Calculated properties

Formula & Symmetry & Functional & Volume [Å³ per atom] \\
\hline
AgLuCaTe3 & Pnma & r²SCAN+rVV10 & 28.7 \\